First-principles data

compound; space group; system; method; remark; result
CaScTaIr2; -; thin film exposing the (100) face, ~9 Å thick, outermost Ir replaced by Ru; DFT-HSE06; -; electronic density of states near the Fermi level (within about 0.2 eV) 0.526 states/eV per atom
La2CuZnSi2; P-6m2, No. 187; -; optPBE-vdW; -; electronic density of states near the Fermi level (within about 0.2 eV) 0.848 states/eV per atom
BaSr4Ca(110) slab; P4/mmm, No. 123; 10.0 Å thick; r²SCAN+SOC; doubtful: the cells may differ in a second way, such as a distortion that only some of them made, so their differences needn't come from the stated change; electronic density of states near the Fermi level (within about 0.2 eV) 1.437 states/eV per atom
Ag3Cu(11-20) slab; P-6m2, No. 187; 8.4 Å thick; DFT-r2SCAN; -; electronic density of states near the Fermi level (within about 0.2 eV) 0.268 states/eV per atom
Y2Pd6B; R-3m, No. 166; -; HSE12s; -; electronic density of states near the Fermi level (within about 0.2 eV) 0.293 states/eV per atom
Ag2CuIn4; C2/m; -; r²SCAN+rVV10+SOC; -; electronic density of states near the Fermi level (within about 0.2 eV) 0.361 states/eV per atom
CaNi4Sb2(100) slab; P42/mnm, No. 136; 11.3 Å thick; optB88-vdW; -; electronic density of states near the Fermi level (within about 0.2 eV) 0.875 states/eV per atom
Zr2CrZn; P4/mmm; (110) surface, 9.2 Å film; r²SCAN+SOC; -; "electronic density of states near the Fermi level (within about 0.2 eV) 0.723 states/eV per atom; maximum local spin moment 3.419 Bohr magnetons; maximum absolute local orbital moment 0.025 Bohr magnetons"
Mn2Fe2Co3(101) slab; I4/mmm, No. 139; 8.2 Å thick; DFT-r2SCAN; -; "electronic density of states near the Fermi level (within about 0.2 eV) 0.620 states/eV per atom; spin polarization near the Fermi level -27.49 %; maximum local spin moment 4.136 Bohr magnetons"
ZrNb2Mo(110) slab; P4/mmm, No. 123; 4.6 Å thick; DFT (LDA); -; electronic density of states near the Fermi level (within about 0.2 eV) 1.436 states/eV per atom
Ta2IrAl3(10-10) slab; P63/mmc, No. 194; 4.4 Å thick; DFT-r2SCAN; -; electronic density of states near the Fermi level (within about 0.2 eV) 0.827 states/eV per atom
MoNiAs; P-62m; (10-10) surface, 5.2 Å film; DFT-r2SCAN; -; electronic density of states near the Fermi level (within about 0.2 eV) 0.940 states/eV per atom
HfIrGe(100) slab; Pnma, No. 62; 9.7 Å thick; r²SCAN+D3(BJ)+SOC; -; electronic density of states near the Fermi level (within about 0.2 eV) 0.349 states/eV per atom
Sc4FeTe(001) slab; C2/c, No. 15; 7.6 Å thick; DFT-HSE06; -; electronic density of states near the Fermi level (within about 0.2 eV) 0.579 states/eV per atom
CaNbO3; Pnma; (001) surface, 5.5 Å film; BLYP; -; electronic density of states near the Fermi level (within about 0.2 eV) 0.404 states/eV per atom
Sc2SnO2; I4/mmm; (100) surface, 5.3 Å film; rVV10; -; electronic density of states near the Fermi level (within about 0.2 eV) 0.445 states/eV per atom